First-principles data

When gaseous HfCp(OMe)3 (name: (cyclopentadienyl)trimethoxohafnium) is calculated with ωB97M-V//ωB97X-D3(BJ) (remark: not checked against measurements; the ion is at best metastable), the EA_ad is -0.82 eV and the first VDE of the corresponding monoanion is 0.73 eV. When gaseous HfH(NMe2)3 (name: tris(dimethylamido)hydridohafnium) is calculated with PBE0-D3(BJ)//ωB97X-D3(BJ) (remark: not checked against measurements; more diffuse functions might bind the anion more; the ion is at best metastable), the EA_ad is -0.59 eV and the first VDE of the corresponding monoanion is 0.22 eV. We ran B2GP-PLYP-D3(BJ)//ωB97X-D3(BJ) on gaseous Mo(MeCp)(CO) (name: carbonyl(methylcyclopentadienyl)molybdenum) (remark: not checked against measurements; a ground state's spin is unsure; spin-contaminated; an electronic state is unsure) and found that its EA_ad is 0.65 eV and its first VDE of the corresponding monoanion is 0.82 eV. We ran PBE0-D3(BJ)//ωB97X-D3(BJ) on gaseous ZnHPh (name: hydrido(phenyl)zinc) (remark: not checked against measurements; the ion is at best metastable) and found that its EA_ad is -0.14 eV and its first VDE of the corresponding monoanion is 0.63 eV. We ran ωB97M-V//ωB97X-D3(BJ) on gaseous AlCl2(dmae) (name: dichloro(2-dimethylaminoethoxo)aluminium) (remark: not checked against measurements; the ion is at best metastable; a dipole-bound anion wouldn't show in this basis) and found that its EA_ad is -0.54 eV. When gaseous AlMe2(Me-amd) (name: (N,N'-dimethylacetamidinato)dimethylaluminium) is calculated with ωB97M-V//ωB97X-D3(BJ) (remark: not checked against measurements; the ion is at best metastable; a dipole-bound anion wouldn't show in this basis), the EA_ad is -0.72 eV. When gaseous GeCl(NHMe2) (name: chloro(dimethylamine)germanium) is calculated with ωB97M-V//ωB97X-D3(BJ) (remark: not checked against measurements), the adiabatic EA with the anion optimized to a complex of weakly interacting fragments is 0.54 eV. We ran ωB97M-V//ωB97X-D3(BJ) on gaseous LaCl(NCO) (name: chloro(isocyanato)lanthanum) (remark: not checked against measurements) and found that its EA_ad is 1.37 eV.